Formula, Space group, System, Theory, Remark, Result
4H-SiC, -, "Ti_{Si}-Hᵢ complex, quasi-cubic (k) Si site, total magnetic moment 1 μB for q = 0 and 0 μB for q = -1, metastable configuration for q = 0", HISS, one charge is never the lowest (negative U); this method missed its lab check, (0/-1) defect level above the top of the valence band 2.11 eV; (0/-1) defect level below the bottom of the conduction band 1.57 eV
Langmuir–Hinshelwood step BH₃* + F* → BH₂* + HF* on the (211) surface of Ir precovered with 12.8 F per nm², -, cell cross-section 1.09 nm^2, RPBE//rev-vdW-DF2, "the layer rearranges into a higher form than its reference, and a lower one may exist; it binds differently on the clean surface; the clean surface's value is doubtful", "transition-state destabilisation relative to the clean surface, both energies referenced to the gas (positive = less stable) 2.65 eV"
AlN, -, "Ru_{Al}, charge +2, spin 1/2, about Cs symmetry, nucleus: Al with 4 N at 1.85 to 2.01 Å, 3.03 Å from the atom with the most spin", hybrid DFT (HSE06), -, ²⁷Al C_Q 13.0 MHz; nuclear quadrupole coupling asymmetry η 0.28; integrated spin magnetization in the atom's Voronoi volume 0.012 electrons; PAW-sphere s spin population of the atom 0.002 electrons; integrated p spin density inside the atomic PAW sphere 0.006 electrons; d-projected spin magnetization within the atom's PAW sphere 0.003 electrons
Mn substituting for Al at the coincidence interface of Al-terminated θ-CuAl2(001) with O-terminated α-quartz SiO2(0001), -, "substituting for Al 3.2 Å from the interface plane, one solute atom per 1.08 nm², matched at 3:5 surface cells, rotated by 15°, SiO2 strained by 3.5% and -0.4%", DFT (r2SCAN), "not checked against measurements; an idealized interface, with no sites tried inside the SiO2; the partner has distorted", ΔE_seg from a substitutional site in bulk CuAl₂ (negative = attractive) -0.11 eV
decomposition of SiH₂F* into SiH₂* and F* over Ni/Si-terminated NiSi(010) (lattice constants ordered b < a < c), -, -, optB88-vdW//rev-vdW-DF2, the same calculation in rev-vdW-DF2 missed its lab check; a bond is so stretched that an adsorbate may be little more than its pieces, "forward barrier E_a,fwd, referenced to the adsorbed reactant 0.24 eV"
gaseous Mg(OH)(acac), -, name: (acetylacetonato)(hydroxo)magnesium, ωB97X-D3(BJ), -, zero-point energy correction 3.430 eV
MgZnO₂, Pmc2₁, "La_{Mg}, atomically ordered alloy, growth limit most favourable to defect formation, lanthanum and magnesium chemical potentials of -4.26 and -2.66 eV, respectively, measured from the elements", r²SCAN with HSE06 band edges, the host itself is unstable; the chemical potentials are unsure; not converged with the cell's size; not checked against measurements, "formation energy (charge +1, Fermi level at VBM) -1.91 eV; midgap formation energy 0.03 eV"
"layered hexagonal AlN co-doped with 16.7 cat% Ca and 16.7 cat% Si, held flat", -, "pinned to the wurtzite polymorph's (0001) surface mesh, biaxial in-plane strain of -1%, cation disorder from a single Al₃₂Ca₈Si₈N₄₈ SQS", DFT-PBEsol, not checked against measurements, lattice constant a 3.156 Å; lattice parameter c 4.898 Å